The Hf-O pair (Hf_In–O_i) in bixbyite In2O3 (#206) (charge 0, spin 1/2, on the In site with 6 O at a mean 2.19 Å, about C1 symmetry, nucleus: In with 6 O at 2.09 to 2.22 Å, 3.8 Å from the atom with the most spin) was studied in r²SCAN on HSE06 geometries (remark: this charge is never the stable one), where its indium-115 quadrupole coupling constant eQV_zz/h equals 138 MHz and its ∫(ρ↑ − ρ↓) dV over the atom's Voronoi cell equals 0.001 electrons.